compound; symmetry; case; functional; remark; result
clean (111) facet of Cu; -; "tetrakis(dimethylamido)hafnium adsorbed on a full inhibitor layer of methanethiol (bound by MeSH → CH3S* + ½ H2; 6.1 per nm²), 1.48 nm² supercell, gas pressure 10 Pa"; transition-state theory on r2SCAN+rVV10; "not checked against measurements; with estimated vibrations"; log10 of the equilibrium site occupancy (fraction of sites) by the intact molecule at 250 °C, neglecting reactions -9.7
bare monoclinic HfO2(-111); -; ligand transfer O* + SOCl2 → O-SOCl* + Cl*, which hands Cl to a top Hf atom (originally bonded to 6 O), 1.31 nm² cell; r2SCAN+rVV10; "not checked against measurements; a higher saddle may lie on the way; the ligand ends on another atom; the saddle covers only a later part of the step; the saddle covers only part of the step"; barrier height for the reverse reaction 1.99 eV
elementary step Al(CH3CH(CH2)CH3)3* + CoCl2* → Al(CH3CH(CH2)CH3)3Cl* + CoCl* on CoAl(110) with mixed Al/Co termination; -; -; harmonic transition-state theory on RPBE//rev-vdW-DF2; "may include the slab's own magnetism; the program warned about an electronic state; only an estimate, as no saddle converged"; "log10 of the forward rate constant in s⁻¹ at 200 °C, per site at unit coverages 11.7; log10 of the forward rate constant in s⁻¹ at 300 °C, per site at unit coverages 11.8; log10 of the forward rate constant in s⁻¹ at 400 °C, per site at unit coverages 11.8"
(31-44) twin boundary in hcp Hf; -; -; r2SCAN meta-GGA; "not checked against measurements; may depend on the cell's size"; separation energy 3.18 J/m^2
WI2* → WI* + I* on W(110); -; -; harmonic transition-state theory on rev-vdW-DF2; "this method missed its lab check on barriers; a bond is so stretched that an adsorbate may be little more than its pieces; the path may not begin at the reactant's pose"; "log10 kf(200 °C) in s⁻¹ 7.9; log10 kf(300 °C) in s⁻¹ 8.7; log10 kf(400 °C) in s⁻¹ 9.2"
amorphous In-Ga-O with In:Ga = 1:1; -; "metal with a share of the trapped electrons at interstitial H (charge -1; with two electrons trapped on metals)"; r2SCAN ΔSCF; "not checked against measurements; a learned potential made the glass; some sites may ionize in a larger cell; most sites include a lasting rearrangement of the glass; most sites are probably less stable than at charge +1"; dispersion (1 s.d.) of gallium 2p core-level shifts among the 6 such sites occupied by gallium 0.34 eV
wurtzite-type Al0.75Y0.25N(0001) capacitor with Nb-terminated NbN(111) electrodes at zero bias; -; single-domain ordered alloy film of 8 cation planes, less abundant cation in zigzag chains, atomically sharp contacts to rock-salt NbN strained to the film, first plane at the interface P points away from; r2SCAN+rVV10; "not checked against measurements; the electrode is strained by up to 7.4%; an electrode reconstructed"; "out-of-plane component of the cation–anion relative polar displacement for cation layer 7 0.59 angstrom; out-of-plane component of the cation–anion relative polar displacement for cation layer 8 0.56 angstrom"
amorphous In-Ga-Zn-O (In:Ga:Zn = 4:1:1); -; "In atom (neighbours O at 2.06, 2.06, 2.16 and 2.20 Å; H at 2.05 Å; nearest metal Ga at 3.23 Å; 2.05 Å from the defect) at an O vacancy holding two H (charge 0; as two H on metals; the missing O was bonded to 4 In; nearest metals In at 2.2 Å, In at 2.2 Å, In at 2.2 Å, In at 2.3 Å and In at 3.7 Å)"; LAK on r2SCAN geometries; "such values missed their lab check, which had only other elements; a learned potential made the glass; includes a lasting rearrangement of the glass"; "C_Q(¹¹⁵In) 207 MHz; electric-field-gradient (EFG) asymmetry η 0.81"
the Σ19 (331)[1-10] symmetric tilt grain boundary in rock-salt MgO; -; -; r2SCAN meta-GGA; -; distance from the centre of the largest interstitial void to the nearest atomic nucleus 1.96 angstrom
SO2/NiSi(010), clean surface, Pnma setting (b shortest); -; associative (non-dissociative) adsorption at 0.89 nm⁻²; r2SCAN+rVV10; "the thin slab distorts; the surface is metastable, as it has a lower form"; "E_def(surface) 0.42 eV; E(adsorbate in adsorbed geometry) − E(relaxed free adsorbate) 1.87 eV; adsorbate-surface interaction energy E_int at the adsorbed geometry -5.72 eV; adsorption energy contribution from nonlocal vdW correlation -0.29 eV; ΔE_ZPE on adsorption 0.04 eV; harmonic wavenumber of the highest-frequency adsorbate mode 757 cm^-1"
amorphous Ga-Zn-O with Ga:Zn = 1:2; -; O atom (bonded to 1 Ga and 2 Zn at 1.81 to 1.92 Å), melt-quench model no. 2, without defects; r2SCAN meta-GGA; "such values missed their lab check; a learned potential made the glass"; "C_Q(¹⁷O) 5.16 MHz; electric-field-gradient (EFG) asymmetry η 0.17"
the gas-phase reaction PtF6 → PtF5 + F; -; -; PBE0-D3(BJ); "not checked against measurements; the functionals disagree widely; spin-orbit coupling is treated only roughly"; "BDE_298 210.2 kJ/mol; reaction entropy at 298 K and 1 bar 170 J/(mol K)"
beta-Si3N4; -; complex of a P atom occupying a Si lattice site and a P atom occupying a Si lattice site (P_Si–P_Si), charge -2, atom: P with 4 N at 1.53 to 1.71 Å, part of the defect; r2SCAN ΔSCF; such values missed their lab check, which had only other elements; "ΔEB(P 2p) relative to P_Si (q = +1) -2.29 eV; initial-state contribution to the P 2p core-level shift relative to substitutional P on the Si site in charge state +1 -2.31 eV; P 2p XPS shift due to final-state effects (referenced to phosphorus substituting for silicon in the +1 charge state) 0.02 eV"
electron-induced loss of a singly charged chlorine cation from gas-phase SbOCl3 leaving neutral SbOCl2 and 2 free electrons; -; -; B2GP-PLYP-D3(BJ)//ωB97X-D3(BJ); not checked against measurements; thermochemical threshold at 0 K 15.63 eV
the aqueous conversion of [Hg(C3H3O4)(OH)(H2O)2] (seesaw, singlet, ligand bound by 1 carboxyl O, protonated at carboxyl O) to [Hg(C3H3O4)(OH)(H2O)3] (square pyramidal, singlet, ligand bound by 1 carboxyl O, protonated at carboxyl O); -; "balanced by liquid water; ligand, in any protonation state: malonate"; ωB97M-V/SMD//B3LYP-D4 with 12 explicit outer waters and a learned potential's vibrations; "not checked against measurements; unsure by about 10 kJ/mol"; standard-state Gibbs free energy change (25 °C) 19.0 kJ/mol
gaseous SnCp(OH); -; name: (cyclopentadienyl)(hydroxo)tin; CCSD(T)//ωB97X-D3(BJ); not checked against measurements; "IP_vert 8.61 eV; adiabatic ionization energy 8.12 eV; E(neutral) − E(anion) with both at the neutral equilibrium geometry 0.06 eV; adiabatic electron affinity (rearranged anion) 0.51 eV; anion vertical detachment energy (after anion rearrangement) 1.27 eV"
Lu,Nb co-doped antipolar orthorhombic Pbca HfO2 with 6.25% Lu and 6.25% Nb on the cation sites; -; σ = 0, single SQS configuration, Hf28Lu2Nb2O64; r2SCAN+rVV10; -; "effective CN of Lu 6.9; average bond length of Lu 2.227 angstrom; effective CN of Hf 6.8; average bond length of Hf 2.133 angstrom; effective CN of Nb 6.7; average bond length of Nb 2.052 angstrom"
3C-SiC; F-43m; interstitial W; HSE06 hybrid DFT; "a lower state may be missing; this method missed its lab check on levels"; full width at half maximum of the emission band at 300 K for electron capture at charge +2 0.41 eV
thermal ALD cycle Co2(CO)8 → purge → SiCl4 → purge → H2 → purge for CoSi2 on the Si-terminated (111) surface of CoSi2; -; doses: 10 Pa for 2 s then 100 Pa for 10 s then 100 Pa for 10 s, with 5 s purges; a mean-field microkinetic model on r2SCAN+rVV10//rev-vdW-DF2 (worse than guessing on published processes); "this model missed its lab check; growth from the precursor alone may be false; the model has no sink for the precursor's carbon, so any that stays limits growth; no growth of CoSi2, with solid SiO2 favoured; that may be false, as this functional puts deposition too far uphill"; "net Co atom uptake per ALD cycle at 200 °C 0.00 atoms/nm²; net Si atom uptake per ALD cycle at 200 °C 0.00 atoms/nm²"
wurtzite AlN containing 6.25 at.% boron relative to total cations; -; σ = 0, single SQS configuration, Al45B3N48; HSE06 hybrid DFT; the same calculation in r2SCAN+rVV10 missed its lab check; kt2 (electromechanical coupling) 6.2 %
gas-phase reaction HfI4 + NH3 → HfI3(NH2) + HI; -; -; ωB97M(2)//PBE0-D3(BJ); "not checked against measurements; the barrier from the reactants' complex may be much higher"; enthalpy of activation at 298 K (one step, relative to separated reactants) 78.3 kJ/mol
Pt(111) with 0.9 F per nm² on its terrace; -; etch step *PtF4 + *F → PtF5(g) (the Pt is an adatom, and takes F from the terrace), 1.07 nm² cell; rev-vdW-DF2//r2SCAN+rVV10; "not checked against measurements; its electronic state is in doubt; the open-shell product is less sure"; desorption energy of the product molecule 3.43 eV
loss of one Cl atom from adsorbed SiCl2CH3 to the surface, forming SiClCH3* and Cl*, on Si-terminated TaSi2(10-12); -; -; harmonic transition-state theory on rev-vdW-DF2; this method missed its lab check on barriers; "log10 kf(200 °C) in s⁻¹ 10.7; log10 kf(300 °C) in s⁻¹ 11.0; log10 kf(400 °C) in s⁻¹ 11.2; base-10 logarithm of the per-site reverse rate constant in s⁻¹ at 300 °C and unit coverages 8.5"
polar o-ZrO2 with 6.25% of the cations replaced by Ge; -; film orientation (001), biaxial strain -2%, one Zr30Ge2O64 SQS, switching path: uniform, via tetragonal; DFT (PBEsol); not checked against measurements; "polarisation switching barrier 26.7 meV per formula unit; energy offset of the reversed-polarization state from the starting state, without dopant migration 9.4 meV per formula unit; c-axis spontaneous polarization, half the polarization change on switching 52.7 μC/cm²"
polar orthorhombic (Pca21) ZrO2 with Mg on 3.12% of the cation sites and compensating vacancies on 1.56% of the O sites; -; (111) film at +3% biaxial strain, one quasi-random Zr31MgO63 cell, single domain, axis 1 the long one and 3 along the polarization as counted from fluorite; r2SCAN+rVV10; "not checked against measurements; the polar phase is strongly distorted"; clamped-film piezoelectric coefficient d33,f along the film normal 18.24 pm/V
silicon dangling bond with two Si neighbors and one O neighbor, near the interface between Si(001) and HfO2; -; 0.4 Å into the Si from interface 1, the upper (001) face of Si against HfO2, total charge 0, reaction: Si• + HF → Si-F + H; r2SCAN + transition-state theory with a kT/h prefactor; "one path at one site in one model; the released atom ends up bonded, not free; an end point may not be fully relaxed; more than one step, with one saddle converged; the reactants have a lower arrangement; not checked against measurements"; "log10 of the zero-point-energy-corrected forward reaction frequency in Hz (s⁻¹) at 125 °C 10.2; log10 of the zero-point-energy-corrected forward reaction frequency in Hz (s⁻¹) at 400 °C 11.6"
MeSH adsorbed on Si(100)-(2×1), with one OH and one H on each dimer, and every OH on the same side of the row; -; associative (non-dissociative) adsorption at 0.85 nm⁻²; r2SCAN+rVV10; -; "d_min(H···O) for S-H···O hydrogen bonds donated by the adsorbate 2.13 angstrom; largest change in S–H bond distance upon adsorption 0.005 angstrom; largest change in S–C bond distance upon adsorption 0.003 angstrom; largest change in C–H bond distance upon adsorption 0.002 angstrom"
asymmetric 54.0° grain boundary (-2 -11 8)/(-4 -1 2) (Σ63) in CsCl-type NiAl; -; -; RPBE; "not checked against measurements; may depend on the cell's size"; excess energy of the grain boundary per unit area 0.97 J/m^2
reaction NbH3Cp2(g) + 2 Si2H6(g) → NbSi2(s) + 2 cyclo[CH(SiH3)CHCHCHCH](g) + 9/2 H2(g); -; -; r2SCAN+rVV10//rev-vdW-DF2; this method missed its lab check, putting depositions too far uphill; "reaction energy (electronic) -0.80 eV; ΔrG at 200 °C, pi = 1 bar for every gas -2.87 eV; ΔrG at 300 °C, pi = 1 bar for every gas -3.27 eV; ΔrG at 400 °C, pi = 1 bar for every gas -3.67 eV"
perovskite-type CaTiO3 in which hafnium replaces 4 of the titanium atoms in 8 formula units; -; 1 SQS cell, unstressed, sp. gr. P1, apc ≤ bpc ≤ cpc, monodomain, 0 K, const. strain; r2SCAN+rVV10 with PBEsol's Born charges and ε∞; "this method missed its lab check; the cell is polar, so this may be a frozen ferroelectric's response; r2SCAN+rVV10 overestimates undoped CaTiO3's permittivity"; "average static permittivity ⟨εs⟩ 43.1; zero-frequency relative permittivity along a 49.7; static permittivity in the b direction 42.8; static dielectric constant along c 36.8"
gaseous ICl3; -; name: iodine trichloride; ωB97M-V//ωB97X-D3(BJ); -; "Cl 3p component of the MO hosting the attached electron after geometry relaxation of the anion 51 %; I 5p component of the MO hosting the attached electron after geometry relaxation of the anion 46 %; RMS radius of the excess-electron orbital in the relaxed anion 2.1 angstrom"
P21/c HfO2 co-doped with 6.25% Y and 3.12% Ti on the cation sublattice, charge-compensated by vacancies on 1.56% of O sites; -; σ = 0, single SQS configuration, Hf29Y2TiO63; r2SCAN meta-GGA; not checked against measurements; "short lattice constant of the pseudocubic cell 5.141 angstrom; second-longest pseudocubic lattice parameter 5.188 angstrom; largest of the three pseudocubic cell lengths 5.300 angstrom"